First-principles data

monoclinic Br3Cl3La2 (Pm, #6), [010]–[001] shear strain: +5.4% by GW (G0W0 from PBE) (remark: doubtful) → computed band-gap energy 7.64 eV
trigonal As2GaIn (P3m1, #156) by PBE0 → computed band-gap energy 1.47 eV; vs experiment: Ga0.5In0.5As (alloy, F-43m): band gap = 0.81 eV
trigonal AlGa5N4P2 (P3m1, #156), -3% isotropic strain within the (0001) plane by PBE+D4 → computed band-gap energy 0.00 eV
wurtzite CdS (P63mc, #186) by HSE06@PBE → computed band-gap energy 2.14 eV; vs experiment: band gap = 2.4 eV (greenockite)
cubic Mg4ScY3 (Im-3m, #229) by r2SCAN+SOC → computed band-gap energy 0.00 eV
cubic BaCl2 (Fm-3m, #225), uniaxial [001] strain of +1.5% by HSE06@PBE → computed band-gap energy 6.67 eV
orthorhombic AlAs4Ga3 (Amm2, #38) by HSE06@PBE → computed band-gap energy 1.10 eV; vs experiment: Ga0.75Al0.25As (alloy, F-43m): band gap = 1.81 eV (film, 300 K, direct, reflectivity)
W4Se7Te (P3m1), -1.5% biaxial strain in the (0001) plane by PBE+D3(BJ) → computed band-gap energy 0.72 eV
triclinic AlGaInN4Sc (P1, #1), P1 site ordering, fraction of unlike pairs = 67% by mBJ → computed band-gap energy 2.99 eV
BeCd4Zn3O8 (Pm) by PBE+D3 → computed band-gap energy 0.23 eV
Sr6CGeO2 (Imm2) by HSE06@PBE → computed band-gap energy 1.21 eV
orthorhombic GeMo2Si3 (Amm2, #38), uniaxial [100] strain of +1.6% by LDA → computed band-gap energy 0.00 eV
B3 BeSe, uniaxial [110] strain of -1% by HSE06@PBE → computed band-gap energy 3.35 eV; vs experiment: unstrained BeSe (F-43m): band gap = 4.2 eV
monoclinic IrMoSe4 (P2/m, #10) by LDA → computed band-gap energy 0.00 eV
monoclinic AlBN2 (C2, #5) by PBEsol → computed band-gap energy 2.60 eV
dhcp Al (P63/mmc) by rSCAN → computed band-gap energy 0.00 eV; vs experiment: Al (phase not stated): band gap = 0 eV (a metal, no gap)
alpha-Br3CsPb, +1.5% isotropic strain within the (001) plane by PBE → computed band-gap energy 1.77 eV
BNbC2 (R3m) by r2SCAN → computed band-gap energy 0.00 eV
PbSiO3 (Pm-3m), -0.8% biaxial strain in the (111) plane by HSE06@PBE → computed band-gap energy 2.58 eV
trigonal Al2GaInN4 (P3m1, #156), uniaxial [0001] strain of +3% by PBE0@PBE → computed band-gap energy 2.65 eV
Ti3AlN (Pm-3m), at 6 GPa by PBE0 → computed band-gap energy 0.00 eV
tetragonal La2O6RuTi (P4/mmm, #123), under an applied pressure of 4 GPa by r2SCAN → computed band-gap energy 0.00 eV
tetragonal BiGeS4Sb (I-4m2, #119) by revTPSS → computed band-gap energy 0.00 eV
CrMoO6, 2D sheet, ε_biax = -0.5% in plane by rSCAN → computed band-gap energy 1.39 eV
In6P5As (Pmm2) by r2SCAN → computed band-gap energy 0.64 eV
HfPtS2Se2 (Pm), +4.5% shear strain between [010] and [100] by GW (G0W0 from PBE) → computed band-gap energy 1.06 eV
monoclinic Ga6N5P (Cm, #8), +4.5% isotropic strain within the (001) plane by PBEsol → computed band-gap energy 0.00 eV
monoclinic CHf4N3 (C2/m, #12), initial space group C2/m, form 1 by PBEsol → computed band-gap energy 0.00 eV
rhombohedral Ag6AlF12Ga (R-3m, #166) by HSE06@PBE → computed band-gap energy 2.52 eV
rhombohedral GeO6SnZn2 (R3, #146), +1.5% isotropic strain within the (0001) plane by PBE → computed band-gap energy 1.08 eV
trigonal Li2N2Sn (P-3m1, #164) by GW (G0W0 from LDA) (remark: doubtful: the step to a band edge, which was taken from another method's bands, may not hold here) → computed band-gap energy 3.16 eV
HfSe4Zr, 2D sheet by HSE06 → computed band-gap energy 0.98 eV